Calculated properties

- Ca₃Cu₄Al₄ (#217): r2SCAN meta-GGA plasma energy ħω_p 2.97 eV, r.m.s. Fermi speed 3.16 ×10⁵ m/s, ρ0λ product 19.0 ×10⁻¹⁶ Ω m²
- Nb3TeBr3Cl4 (P3m1): r2SCAN+rVV10 hole eff. mass (ab plane) 12 m0, c-axis hole effective mass 9.3 m0
- LaGa₄Al (#63): r2SCAN meta-GGA real part of the dielectric function at 633 nm -20, ε2 at 633 nm 25
- ordered HfPtSn₀.₅Ge₀.₅ (#6): r2SCAN shifted to the HSE06 gap long-wavelength refractive index 3.84, high-frequency relative permittivity 14.8, refractive index n (λ = 589 nm) 4.88, optical birefringence (λ → ∞) 0.003, Δn at 589 nm 0.023, photon energy hν at the 1 per micron onset of direct absorption 1.95 eV